{"compound": "hydroxylated monoclinic HfO2(-111) surface (2.3 terminal OH/nm², 2.3 bridging OH/nm²)", "system": "surface Hf atom (bonded to 6 O, and to Cl of the adsorbate; 1.5 Å below the adsorbate-free surface's top heavy atom) beside reacted HCl (split into Cl (on Hf) and H (on O)), θ = 0.76 nm⁻²", "method": "HSE06 ΔSCF on r2SCAN+rVV10 geometries", "remark": "its lab check passed, but had no case like this; other products may be lower; less sure for a transition metal in a compound", "core-level Hf 4f7/2 binding-energy shift (relative to the substrate's own line) [eV]": 0.09}